Simulation summary

[GGA-PBEsol] 3R-CuInO2, -0.5% uniaxial deformation along [0001]: strain energy Es = 0.304 meV/atom, uniaxial stress (tension positive) = -1.249 GPa
[MACE-MPA-0 (machine-learned potential)] rhombohedral Al1 In2 N4 Sc1 (R3m, No. 160): Voigt–Reuss–Hill shear modulus = 103.1 GPa, Hill-averaged Young's modulus = 261.8 GPa, elastic tensor component C11 = 346.8 GPa, elastic tensor component C12 = 140.4 GPa, elastic tensor component C13 = 89.99 GPa, elastic tensor component C33 = 374.2 GPa
[r2SCAN+SOC] trigonal As1 Ga4 N3 (P3m1, No. 156), +3% uniaxial deformation along [1-100]: average volume per atom = 14.0 A^3/atom
[PET-OMat-S (machine-learned potential)] Pt3ZnGa2 (P4/mmm) (remark: without LO-TO splitting): ω_max(Γ) = 189 1/cm
[PET-OMAD-S (machine-learned potential)] rhombohedral C5 Mo2 Si2 Ti1 (R3m, No. 160): elastic tensor component C44 = 13.26 GPa, Poisson's ratio νH in the Hill approximation = 0.403, longitudinal sound speed in the polycrystalline material = 7.224 km s⁻¹, speed of sound (shear waves, polycrystal) = 2.908 km s⁻¹, Debye temperature from elastic constants = 432.0 K
[r2SCAN+D3(BJ)-ATM] α-BeO, shear strain of +6.75% between the [1-100] and [11-20] directions (remark: without LO-TO splitting): ω_max(Γ) = 903 1/cm; vs experimental value: unstrained BeO (bromellite, P63mc): highest zone-centre phonon = 1097 cm⁻¹ (Raman)
[WC] tetragonal Cu1 O1 S1 Y1 (P4/nmm, No. 129), external pressure of 5 GPa: softest optical mode frequency at q = 0 (negative if unstable) = 79.21 1/cm
[LDA (VWN)] hexagonal Ir3 Ru3 V2 (P-6m2, No. 187): density of states N(E) averaged over approximately EF ± 0.2 eV = 1.170 states/eV per atom
[HSE] Cs3TaS2Se2 (Fmm2): lattice parameter a = 10.77 Å, cell parameter along the b axis = 13.39 Å, cell parameter along the c axis = 8.893 Å, volumetric mass density = 4.150 g cm⁻³, mean distance to the closest neighbouring atom = 2.766 Å, shortest S–neighbor distance in the first coordination shell = 2.252 Å
[PET-OMAD-S (machine-learned potential)] Ti2NiPtGe2 (P-4m2): B0 = 152 GPa
[HSE] tetragonal Ba1 Ga2 Mg1 Zn1 (I-4m2, No. 119), uniaxial [110] strain of +2%, laterally clamped (remark: without LO-TO splitting): ω_max(Γ) = 221 1/cm
[LDA] tetragonal As2 In3 P1 (I-4m2, No. 119): softest optical mode frequency at q = 0 (negative if unstable) = 50.21 1/cm
[r²SCAN] cubic Bi1 Hf1 Rh1 (F-43m, No. 216) (remark: without LO-TO splitting): ω_max(Γ) = 185 1/cm
[r2SCAN+rVV10] trigonal F6 Ga1 In1 Mn1 (P312, No. 149), (0001) plane strained biaxially by -3%: net magnetization = 0.56 μB/atom
[GGA-PBEsol] monoclinic Cu1 K5 O4 (C2/m, No. 12) (remark: doubtful): average ε∞ = 3.759, direction-averaged n(0) = 1.939
[r²SCAN] orthorhombic Br1 Ca1 I2 K1 (Cmcm, No. 63): conduction-band effective mass = 0.65 m₀